Calculated properties

We ran r²SCAN molecular dynamics on the recoil ejection of Mo from the surface of O-substituted monolayer MoS₂ (2.9 O per nm² on S sites) (Mo pushed directly away from the surface along its normal, 4 Mo-S and 2 Mo-O bonds holding it, 1.66 Å beneath the uppermost atom, 1.40 nm² cell at 0 K) (remark: not checked against measurements) and found that its outward E_kin of Mo after escape (estimate for 19.8 eV recoil) is 0.36 eV, its outward E_kin of Mo after escape (estimate for 20.77 eV recoil) is 1.82 eV, its outward E_kin of Mo after escape (estimate for 21.79 eV recoil) is 3.08 eV and its outward E_kin of Mo after escape (estimate for 24.75 eV recoil) is 5.07 eV.